DFT results

According to r²SCAN, Hf3 O8 Sr2 (space group C2/m, monoclinic) has an ion-clamped dielectric constant of 3.53, a min. optical phonon freq. (Γ point) of 89 cm⁻¹ and a frequency of the highest optical mode at the Γ point (LO–TO splitting included) of 662 cm⁻¹. At the linear response in r²SCAN level, Ga1 Ge1 Mg4 Pt2 (space group P-6m2, hexagonal) shows an electron-phonon coupling constant λ (r2SCAN) of 0.19. At the r²SCAN level, HfPt4Zn3 (space group Pmma) shows an average volume per atom of 15.2 A^3/atom. According to r²SCAN+rVV10, Sc3InS6 (space group C2/c) has a calculated density of 3.40 g/cm^3, a ΔE vs. competing phases of 43 meV atom⁻¹ and an E_coh of 5.19 eV atom⁻¹. At the r²SCAN level, La1 Mn1 O6 Sb1 (space group P312, trigonal) shows an E_form of -2.43 eV atom⁻¹. According to r²SCAN+U, As2 Ni2 O8 Sr1 (space group R-3, rhombohedral) has a calculated E_gap of 3.71 eV. At the r²SCAN+U level, Al1 Li1 Ni3 O5 (space group C2/m, monoclinic) (remark: without scattering by spins) shows an a-axis lattice thermal conductivity κ_lat at 300 K (r2SCAN+U, phonon BTE) of 13.19 W m-1 K-1, a lattice thermal conductivity along the b axis at 300 K (BTE, r2SCAN+U) of 8.96 W m-1 K-1, a c-axis lattice thermal conductivity at 300 K from the Boltzmann transport equation with r2SCAN+U of 11.70 W m-1 K-1, a phonon thermal conductivity κ_ph in the direction where it is highest, from the Boltzmann equation with r2SCAN+U at 300 K of 13.23 W m-1 K-1 and a directionally averaged isotopically pure lattice thermal conductivity κ_lat at 300 K from the Boltzmann transport equation with r²SCAN+U of 11.28 W m-1 K-1. According to r²SCAN with the gap of HSE06, with independent particles, gallium oxide (space group Cmc21, orthorhombic) has a largest principal refractive index at 450 nm of 1.74. According to HSE06, La3AsO7 (space group Cmcm) has a calculated direct band gap of 4.29 eV, a calculated density of 6.33 g/cm^3 and a ΔE vs. competing phases of 144 meV atom⁻¹. At the r²SCAN level, the (110) surface of Cu1 In3 Mg4 (space group P4/mmm, tetragonal) shows an E_surf of 0.71 J/m2. At the a fit to the RPA's screening (on r²SCAN's bands) level, Mg1 O5 Sn2 (space group Cmcm, orthorhombic) shows a screening wavenumber of 1.37 Å⁻¹. At the r²SCAN+U level, Cu6 Gd1 Li1 O8 (space group P2/m, monoclinic) shows an E_form of -1.35 eV atom⁻¹.